Calculated properties

Task: estimate the rSCAN result for CoNiGeSi [Pm] (1 + 1 superlattice) (remark: doubtful: it includes the strain energy of another functional's geometry).
Answer: formation energy -0.30 eV/atom

Q: What does WC give for NbWAl₁₀ [P312, no. 149] ((1,1) superlattice) (remark: doubtful)?
A: The density of states within about 0.4 eV of the Fermi level is 0.310 states/eV per atom.

Q: What does PBE give for ordered Al₀.₂₅In₀.₂₅Ga₀.₅Sb [P3m1, no. 156] ((1,1) superlattice)?
A: The formation energy is -0.12 eV/atom.

Task: estimate the BLYP result for La₂MnCoSi₂ [P-4m2, no. 115] (remark: doubtful: it includes the strain energy of another functional's geometry).
Answer: formation energy -0.41 eV/atom

Task: estimate the PBE result for Pd2SiGe [P21/c] (2 + 2 superlattice) (remark: doubtful: it includes the strain energy of another functional's geometry).
Answer: formation energy -0.48 eV/atom

Task: estimate the WC result for Pb2HfZrO6 [P4mm] (1 + 1 superlattice).
Answer: mean electron effective mass 0.32 m_e

Q: What does PBE+D3(BJ) give for NbWSeSTe₂ [P3m1, no. 156] ((1,1) superlattice)?
A: The volume is 21.9 Å³/atom.

Q: What does PET-OMAD-S (machine-learned potential) give for InGa3As2P2 [Pm]?
A: The volume is 22.7 Å³/atom.

Task: estimate the PET-OMat-S (machine-learned potential) result for AgCuIn₂S₄ [I-4, no. 82].
Answer: volume 23.4 Å³/atom

Q: What does PBEsol give for InBN₂ [P3m1, no. 156]?
A: The mean electron effective mass is 0.17 m_e.

Task: estimate the r2SCAN result for ordered Ba₀.₅Sr₀.₅Zr₀.₅Ti₀.₅O₃ [Pmm2, no. 25] ((2,2) superlattice).
Answer: volume 13.6 Å³/atom

Task: estimate the LDA result for an ultrathin sheet of CoTe₂ (180°-twisted bilayer, Te-on-Te stacking).
Answer: density of states within about 0.2 eV of the Fermi level 0.545 states/eV per atom and binding energy of the two layers 0.407 J/m²

Task: estimate the PBEsol result for Cd₄Zn₂Se₃S₃ [Pc, no. 7] ((2,2) superlattice).
Answer: density 5.171 g/cm³, mean distance to the nearest neighbour 2.456 Å, lattice constant a 10.11 Å, lattice constant b 8.194 Å, lattice constant c 7.079 Å and β of the conventional cell 90.04 °

Q: What does PBE give for InGaAl₄P₂As₄ [Pmm2, no. 25] ((2,2) superlattice)?
A: The formation energy is -0.44 eV/atom.

Task: estimate the r²SCAN+rVV10 result for an ultrathin sheet of Ge₂SbBiSe₅ (remark: doubtful).
Answer: ionization energy 5.40 eV

Task: estimate the PBE+D3(BJ) result for ordered Zn₀.₅Cd₀.₅Se₀.₅Te₀.₅ [P3m1, no. 156] ((4,4) superlattice) (remark: doubtful: it includes the strain energy of another functional's geometry).
Answer: formation energy -0.51 eV/atom

Q: What does PBEsol give for CoAg [P-6m2]?
A: The formation energy is 0.48 eV/atom.

Task: estimate the PBEsol result for Pb₂CGe [R3m, no. 160].
Answer: density of states within about 0.4 eV of the Fermi level 0.269 states/eV per atom

Q: What does PBE+D3(BJ) give for ZrSnSe2S2 [P2/m] (2 + 2 superlattice)?
A: The volume is 23.8 Å³/atom.

Task: estimate the LDA result for alpha-Ta.
Answer: density of states within about 0.4 eV of the Fermi level 1.250 states/eV per atom, Drude plasma energy (mean over directions) 9.161 eV and resistivity times mean free path, ρλ (mean over directions) 4.094 10⁻¹⁶ Ω m²
In experiments on Ta (Im-3m), the plasma energy is 6.2 eV.

Task: estimate the MACE-MPA-0 (machine-learned potential) result for Mn₃Cu₃Sn₂ [P-3m1, no. 164] ((2,2) superlattice).
Answer: bulk modulus 39 GPa

Q: What does PBE give for CuPt [P4/nmm] (2 + 2 superlattice)?
A: The volume is 13.8 Å³/atom.

Q: What does r²SCAN+D3(BJ) give for an ultrathin sheet of SnSeTe?
A: The calculated band gap is 0.00 eV.

Q: What does r2SCAN give for HfZr3C2N2 [Pmm2] (2 + 2 superlattice)?
A: The density of states within about 0.4 eV of the Fermi level is 0.190 states/eV per atom.

Task: estimate the rev-vdW-DF2 result for an ultrathin sheet of MoTe₂.
Answer: lattice constant a 3.530 Å, mean distance to the nearest neighbour 2.729 Å and height between the outermost atoms 3.629 Å

Q: What does PBE+D3(BJ) give for MoSSe [P-6m2, no. 187] (remark: doubtful)?
A: The mean electronic relative permittivity is 13.82 and the long-wavelength refractive index (mean over directions) is 3.718.

Q: What does PBEsol give for ScInAlN₃ [P3m1, no. 156]?
A: The hole mass (harmonic mean over directions) is 0.697 m_e.

Q: What does PBE+D3(BJ) give for an ultrathin sheet of InSe?
A: The ionization energy is 6.00 eV.

Q: What does PBEsol give for ordered Ta₀.₅Nb₀.₅As₀.₅P₀.₅ [Imm2, no. 44]?
A: The density of states within about 0.4 eV of the Fermi level is 0.238 states/eV per atom.

Q: What does MACE-MPA-0 (machine-learned potential) give for Fe₂PdPtNi₄ [Pmm2, no. 25] ((1,1) superlattice)?
A: The formation energy is -0.10 eV/atom.

Task: estimate the PBEsol result for Mg2CdP2 [P-4m2].
Answer: formation energy -0.38 eV/atom

Task: estimate the r²SCAN+rVV10 result for an ultrathin sheet of TaSe₂.
Answer: density of states within about 0.2 eV of the Fermi level 0.765 states/eV per atom